According to r²SCAN+rVV10, Be2Os(CN)6 (P1) has a static dielectric constant of 6.1.
According to DFT (r2SCAN), GeS2 (I-42d) has a static dielectric constant of 8.0.
At the DFT (r2SCAN) level, Li₅NCl₂ (P-3m1, trigonal) shows a static dielectric constant of 9.8.
According to DFT (r2SCAN), VReO6 (P1) has a static dielectric constant of 45.8.
At the r²SCAN+rVV10 level, lead tin telluride (Pb₃SnTe₄) (R-3m, rhombohedral) shows a static dielectric constant of 570.6. As measured, Pb0.75Sn0.25Te (alloy) has a static permittivity of 1750 (80 K, bulk crystal, p-type, p about 1-10 x 10^17 cm-3, magnetoplasma reflection).
According to r²SCAN+D4, tetragonal BiOBr (P4/nmm) has a static dielectric constant of 47.9.
According to hybrid DFT (HSE06), trigonal dilithium hexafluorozirconate has a static dielectric constant of 10.0.
According to r²SCAN+rVV10, PbAu₂(CN)₄ (I4/mmm, tetragonal) has a static dielectric constant of 38.0.
According to r²SCAN+rVV10, mercury monobromide (I4/mmm, tetragonal) has a static dielectric constant of 14.0.
At the r²SCAN+rVV10 level, Zn₂NBr (Pna2₁, orthorhombic) shows a static dielectric constant of 15.2.
According to r²SCAN+rVV10, calcium lutetium silver selenide (Ca₂LuAgSe₄) (Cmmm, orthorhombic) has a static dielectric constant of 21.8.
At the DFT (r2SCAN) level, terbium gold tin sulfide (Tb₃AuSnS₇) (P6₃, hexagonal) shows a static dielectric constant of 16.7.
At the r²SCAN+rVV10 level, sodium thulium titanium oxide (NaTmTi₂O₆) (Pmn2₁, orthorhombic) shows a static dielectric constant of 75.9.
At the DFT (r2SCAN) level, CaHfF6 (Fm-3m) shows a static dielectric constant of 5.2.
At the hybrid DFT (HSE06) level, K₂Ti(BO₃)₂ (R-3m, rhombohedral) shows a static dielectric constant of 12.4.
According to DFT (r2SCAN), barium lead fluoride (BaPb₂F₆) (Immm, orthorhombic) has a static dielectric constant of 27.3.